Calculated properties

Task: estimate the DFT (r2SCAN) result for Y3MgFe8 [No. 160].
Answer: magnetic moment 1.38 Bohr magnetons per atom

Task: estimate the DFT (r2SCAN) result for Mg2RhPt3Si4 [No. 115].
Answer: perceptual lightness L* 78, a* value 2, CIELAB b* (+ yellow, − blue) -1 and C* 3

Task: estimate the DFT (r2SCAN) result for VFe6Al [No. 123].
Answer: 3d-projected electron count per V site in the occupied bands 3.9, centroid of the occupied V 3d PDOS (E_F = 0) -2.63 eV, 3d-projected electron count per Fe site in the occupied bands 6.8, centroid of the occupied Fe 3d PDOS (E_F = 0) -2.73 eV, 3p-projected electron count per Al site in the occupied bands 2.9 and centroid of the occupied Al 3p PDOS (E_F = 0) -3.71 eV

Q: What does DFT (r2SCAN) give for Nb2Pd8Pt [No. 12]?
A: The 4d-projected electron count per Nb site in the occupied bands is 4.0, the centroid of the occupied Nb 4d PDOS (E_F = 0) is -3.16 eV, the 4d-projected electron count per Pd site in the occupied bands is 9.2, the centroid of the occupied Pd 4d PDOS (E_F = 0) is -3.09 eV, the 5d-projected electron count per Pt site in the occupied bands is 8.9 and the centroid of the occupied Pt 5d PDOS (E_F = 0) is -3.76 eV.